DFT results

rhombohedral RhAgSe2 [R-3m, rhombohedral] | r2SCAN meta-GGA | energy of formation -0.30 eV per atom
rhombohedral ZnHOF [R3m, rhombohedral], initial structure: R3m | GGA-PBEsol (remark: without LO-TO splitting) | top optical phonon 3152 cm⁻¹